## pristine (0001) face of the α polymorph of Al₂O₃, ordered monolayer of the thiol C11H22S (R-SH → RS* + H*, R = undec-10-enyl, H* on a surface anion)
BEEF-vdW on rev-vdW-DF2 geometries results
remark: this kind of calculation missed its lab check
energetically most favorable coverage on a per-molecule basis (out of 2.56, 3.41 and 5.11): 2.56 molecules/nm²

## aqueous oxidation of the Si-Si bond of Si(OSiH3)(SiH3)2-SiH3 (a cluster model of silicon under its native oxide) by H2O2, 3 further explicit waters, etchant at 1 mol/L, multistep oxidation
PBE0-D3(BJ)/SMD//B3LYP-D4 results
remark: this method missed its lab check
largest free energy barrier at 25 °C measured from the reactants or any preceding minimum: 93.7 kJ/mol
log10 k (Eyring, per bond, k in s⁻¹, 25 °C, 1 M etchant): -3.6

## OH-terminated amorphous SiO₂ (4.1 OH nm⁻²), MoCl5 adsorbed on a full inhibitor layer of trimethoxy(propyl)silane (bound by Si(nPr)(OMe)3 + H* → SiC5H13O2* + CH4O; 2.8 per nm²), less one molecule per cell,, 1.45 nm² cell
r2SCAN+rVV10 results
remark: not checked against measurements; one patch of a glass that a learned potential made; the slab has a lower form
non-dissociative adsorption energy (negative if bound): -1.16 eV

## gas-phase electron-impact dissociative ionization AlCl(OH)₂ + e⁻ → Cl⁺ + Al(OH)₂ + 2e⁻
ωB97M-V//ωB97X-D3(BJ) results
remark: not checked against measurements
thermodynamic energy threshold E_thr at 0 K: 18.16 eV

## O₂ substituting for Se in freestanding monolayer 2H-WSe₂
rev-vdW-DF2 results
remark: not checked against measurements
uncharged-defect formation energy (μ from O₂ gas and solid Se): -2.34 eV

## electron-attachment-induced cleavage of vapor-phase CClI₃ into neutral CI₃ and the atomic chlorine anion
r2SCAN-D4//ωB97X-D3(BJ) results
remark: not checked against measurements
thermodynamic energy threshold E_thr at 0 K: -0.97 eV

## anatase (TiO₂), S_{O}
r2SCAN with HSE06 band edges results
remark: an unsure finite-size correction; the host's gap is unsure
charge-state transition level (6+/0) referenced to the VBM: 2.28 eV
charge-state transition level (6+/0) under the CBM: 1.35 eV

## monoclinic ZrO₂ (space group P2₁/c), Ge_{Zr}–Oᵢ complex, in its lowest form at each charge
HSE06 results
remark: the supercell may bias an open shell's anisotropy; not checked against measurements
min eig(P_ij), elastic dipole tensor, q = +1, E_F − E_VBM = 0 (positive for expansion): -4.7 eV
median eigenvalue of P_ij for q = +1 and E_F = E_v (positive = lattice expansion): 2.9 eV
largest principal value of the elastic dipole tensor in charge state +1 with the Fermi level at the VBM (positive for lattice expansion): 13.3 eV

## one F atom replacing one O atom in amorphous In-Ga oxide (In:Ga atomic ratio 1:1), at an O site originally bonded to Ga at 1.84 Å, Ga at 1.84 Å, In at 2.18 Å
HISS results
remark: a learned potential made the glass; not checked against measurements; one site in one model
charge-state transition level (+/-) under the CBM: -0.35 eV

## V_O near the SiO₂/4H-SiC interface, polar (0001) and (000-1) faces, 0.7 Å into the amorphous SiO2 from interface 2, the C face, (000-1), of 4H-SiC against SiO2, at a site bonded to 1 C + 1 Si
r²SCAN results
remark: one site in one model; shallow levels aren't counted
energetically favored charge state across the whole 4H-SiC bandgap: 0.00 e

## gaseous NiF(dmamp), name: (1-dimethylamino-2-methyl-2-propoxo)fluoronickel
B2GP-PLYP-D3(BJ)//ωB97X-D3(BJ) results
remark: not checked against measurements; spin-contaminated; an electronic state is unsure
EA (adiabatic): 0.30 eV
vertical photodetachment energy of the anion: 0.66 eV

## a-In–Ga–Zn–O with cation ratio In:Ga:Zn = 2:1:1, O atom (neighbours Zn at 2.07 Å (which has 4 O), In at 2.10 Å (5 O), In at 2.11 Å (5 O), In at 2.40 Å (6 O); 3.09 Å from the defect) at an O vacancy (charge +1; the missing O was bonded to 3 In and 1 Zn; nearest metals In at 2.1 Å, Zn at 2.2 Å, In at 2.2 Å, In at 2.6 Å and Ga at 3.3 Å)
HSE06 on r2SCAN geometries results
remark: not checked against measurements; a learned potential made the glass; it may ionize in a larger cell; this form is never the stable one in HSE06
Fermi contact coupling A_iso of ¹⁷O: -59.3 MHz
smallest-magnitude ¹⁷O A-tensor principal component: -51.6 MHz
intermediate-magnitude principal value of the ¹⁷O hyperfine tensor: -51.9 MHz
largest-magnitude principal component of the oxygen-17 hyperfine interaction: -74.5 MHz

## the gas-phase reaction GeF4 + H2S → GeF3(SH) + HF
transition-state theory on ωB97M(2)//PBE0-D3(BJ) results
remark: not checked against measurements; the barrier from the reactants' complex may be much higher
log10 of the effective first-order rate constant in s⁻¹ for 100 Pa of coreactant at 200 °C: -7.2
log10 of the effective first-order rate constant in s⁻¹ for 100 Pa of coreactant at 300 °C: -5.4
log10 of the effective first-order rate constant in s⁻¹ for 100 Pa of coreactant at 400 °C: -4.1

## an isolated pair of neutral Cu and Ag atoms, lowest electronic state found, head-on collision, by centre-of-mass energy
scalar-relativistic ωB97M-V results
remark: not checked against measurements
r_min(E = 1000 eV): 0.614 Å
r_min(E = 3000 eV): 0.4436 Å

## gaseous TeOF3, name: trifluorooxotellurium
r2SCAN-D4//ωB97X-D3(BJ) results
remark: this method's mean absolute error is over its lab check's limit
EA (adiabatic): 4.52 eV

## the reaction CHNH2* → CHNH* + H* on Mo(110)
rev-vdW-DF2 results
remark: this method missed its lab check
E_TS − E_IS, with the adsorbed reactant as initial state: 0.73 eV